DFT results

1. aqueous Ga-As scission with OH⁻ as the etching species (Ga(OH)2(H2O)-AsH2 cluster for GaAs), cluster-continuum, 1 added explicit waters, etchant at 1 M, hydrolysis path: ωB97M-V/SMD//B3LYP-D4 (remark: this method missed its lab check; the metal has fewer neighbors than in many solids, so may react far more easily than its film; the metal may hold too few waters; with so few waters the barrier may be far off; ωB97M-V's barriers on metals are below measured ones) continuum solvation contribution to ΔG‡ at 25 °C 10.7 kJ/mol, zero-point component ΔE_ZPE of the Gibbs activation energy at 25 °C -1.1 kJ/mol, entropic contribution (−TΔS‡) to the Gibbs free energy of activation at 25 °C 4.1 kJ/mol